Calculations on Cs2LiLaCl6 (space group P4/mmm) with PET-MAD-S 1.6 (machine-learned potential) yield a bulk modulus of 20 GPa. With r2SCAN meta-GGA, we obtain for Ta2YLuO8 (space group C2) a bulk modulus of 169 GPa. Calculations on MoZrN2 (space group P4/mmm) (on the lattice of ZrHfN2) with DFT (PBEsol) yield a bulk modulus of 222 GPa. With MACE-MPA-0 (machine-learned potential), we obtain for TiBiRu2O6 (space group R3) a bulk modulus of 186 GPa.